We ran ωB97M-V//ωB97X-D3(BJ) on gaseous HfF3 (name: hafnium trifluoride) and found that its Hf(5d) character of the hole left by vertical ionisation is 50 %, its Hf(6s) character of the hole left by vertical ionisation is 44 %, its share of the vertical-ionization hole orbital not accounted for by the isolated atoms' occupied shells is 6 % and its √⟨r²⟩ of the orbital emptied upon vertical ionization is 1.6 Å.
We ran ωB97M-V//ωB97X-D3(BJ) on gaseous HfH2Cl (name: chlorodihydridohafnium) and found that its Hf(5d) character of the hole left by vertical ionisation is 68 %, its Hf(6s) character of the hole left by vertical ionisation is 24 %, its share of the vertical-ionization hole orbital not accounted for by the isolated atoms' occupied shells is 8 % and its √⟨r²⟩ of the orbital emptied upon vertical ionization is 1.5 Å.
We ran ωB97M-V//ωB97X-D3(BJ) on gaseous HfEt (name: ethylhafnium) (remark: spin-contaminated) and found that its Hf(5d) character of the hole left by vertical ionisation is 85 %, its Hf(6s) character of the hole left by vertical ionisation is 6 %, its share of the vertical-ionization hole orbital not accounted for by the isolated atoms' occupied shells is 9 % and its √⟨r²⟩ of the orbital emptied upon vertical ionization is 1.5 Å.
When gaseous Hf(MeCp)Me (name: methyl(methylcyclopentadienyl)hafnium) is calculated with ωB97M-V//ωB97X-D3(BJ) (remark: spin-contaminated), the Hf(5d) character of the hole left by vertical ionisation is 52 %, the Hf(6s) character of the hole left by vertical ionisation is 42 % and the √⟨r²⟩ of the orbital emptied upon vertical ionization is 1.8 Å.
When gaseous HfCp2Br (name: bromobis(cyclopentadienyl)hafnium) is calculated with ωB97M-V//ωB97X-D3(BJ), the Hf(5d) character of the hole left by vertical ionisation is 70 %, the Hf(6s) character of the hole left by vertical ionisation is 13 %, the C(2p) character of the hole left by vertical ionisation is 12 %, the share of the vertical-ionization hole orbital not accounted for by the isolated atoms' occupied shells is 5 % and the √⟨r²⟩ of the orbital emptied upon vertical ionization is 1.7 Å.
We ran ωB97M-V//ωB97X-D3(BJ) on gaseous Hf(NMe2)(OH)2 (name: (dimethylamido)dihydroxohafnium) and found that its Hf(5d) character of the hole left by vertical ionisation is 54 %, its Hf(6s) character of the hole left by vertical ionisation is 40 %, its share of the vertical-ionization hole orbital not accounted for by the isolated atoms' occupied shells is 5 % and its √⟨r²⟩ of the orbital emptied upon vertical ionization is 1.7 Å.
We ran ωB97M-V//ωB97X-D3(BJ) on gaseous HfCpH (name: (cyclopentadienyl)hydridohafnium) (remark: a ground state's spin is unsure; spin-contaminated; a structure keeps a stray imaginary mode) and found that its Hf(5d) character of the hole left by vertical ionisation is 57 %, its Hf(6s) character of the hole left by vertical ionisation is 37 %, its share of the vertical-ionization hole orbital not accounted for by the isolated atoms' occupied shells is 4 % and its √⟨r²⟩ of the orbital emptied upon vertical ionization is 1.7 Å.
When gaseous HfCl2I (name: dichloroiodohafnium) is calculated with ωB97M-V//ωB97X-D3(BJ), the Hf(5d) character of the hole left by vertical ionisation is 65 %, the Hf(6s) character of the hole left by vertical ionisation is 27 %, the share of the vertical-ionization hole orbital not accounted for by the isolated atoms' occupied shells is 8 % and the √⟨r²⟩ of the orbital emptied upon vertical ionization is 1.6 Å.